Formula  Case  Functional  Remark  Mean length of the stretching bonds [Å]
(101)-oriented alpha-cristobalite SiO2 with 4.9 Q3 Si-OH surface sites per nm²  band of the Si-O stretch of OH bonded to Si (mixed with the bend of OH bonded to Si; motion of the slab's own bonds; the higher in wavenumber of 2 such; 2 modes per cell) at the reacting site after the step Hf-O-H* + SiMe3(NMe2) → Hf-O-SiMe3* + HNMe2 (earlier: HfCl4 binds at O-H and loses Cl as HCl, then H2O replaces the grafted group's Cl with OH, releasing HCl (three times)), computational cell 1.6 nm² in area  PBEsol  another conformer than in r2SCAN+rVV10; the product may have lower forms  1.631